DFT results

Calculations on Co$_2$Ga$_2$Ge [P$\bar{3}$m1] ((0001)-plane biaxial strain: +2%) with r2SCAN meta-GGA (remark: doubtful) yield an E$_{strained}$ − E$_{unstrained}$ of 10.72 meV per atom.